DFT results

Crystal; Symmetry; System; Functional; Remark; Result
Al; Fm-3m; Zr randomly substituted for Al, concentration of 12.0 per 100 host sites; r2SCAN on PBEsol geometries; -; "approximate relative contribution of aluminum to the PDOS at E_F 49 %; approximate relative contribution of zirconium to the PDOS at E_F 51 %"
NiSi2; Fm-3m; W randomly substituted for Ni, Ni-site fraction 9%, overall site fraction 2.9/100; r2SCAN on PBEsol geometries; -; "approximate relative contribution of nickel to the PDOS at E_F 57 %; approximate relative contribution of silicon to the PDOS at E_F 32 %; approximate relative contribution of tungsten to the PDOS at E_F 11 %"
structurally amorphous Co65Ti35; -; melt-quenched, collinear ferromagnetic initialisation; PBEsol; a learned potential made the glass; "approximate fraction of the projected DOS at the Fermi energy on Co atoms 81 %; approximate fraction of the projected DOS at the Fermi energy on Ti atoms 19 %"
TiSi2; Fddd; Sb randomly substituted for Si, Si-site fraction 4%, overall site fraction 2.9/100; r2SCAN on PBEsol geometries; -; "approximate relative contribution of titanium to the PDOS at E_F 82 %; approximate relative contribution of silicon to the PDOS at E_F 17 %; approximate relative contribution of antimony to the PDOS at E_F 1 %"
Ta; Im-3m; Zn randomly substituted for Ta, concentration of 12.0 per 100 host sites; r2SCAN on PBEsol geometries; -; "approximate relative contribution of tantalum to the PDOS at E_F 98 %; approximate relative contribution of zinc to the PDOS at E_F 2 %"
Ir; Fm-3m; Mo randomly substituted for Ir, concentration of 2.9 per 100 host sites; r2SCAN on PBEsol geometries; -; "approximate relative contribution of iridium to the PDOS at E_F 98 %; approximate relative contribution of molybdenum to the PDOS at E_F 2 %"
Al3Sc; Pm-3m; randomly placed S atoms on Al sites, 2.9 per 100 lattice sites, or 4% of the Al sites; r2SCAN on PBEsol geometries; -; "approximate relative contribution of scandium to the PDOS at E_F 67 %; approximate relative contribution of aluminum to the PDOS at E_F 30 %; approximate relative contribution of sulfur to the PDOS at E_F 3 %"